Computed values

formula	space group	case	theory	mean density of states in a window of roughly ±0.4 eV centred on EF [states/eV per atom]	maximum atom-resolved spin moment [Bohr magnetons]	E(ε) − E(0) [meV atom⁻¹]	σ (uniaxial, tension positive) [GPa]	experiment
Pt₃Fe	P4/mmm	-0.8% [100] uniaxial strain	DFT (LDA)	1.030	3.038	0.705	-1.862	unstrained Pt3Fe (phase not stated): ordered moment = 3.3 μB (for Fe)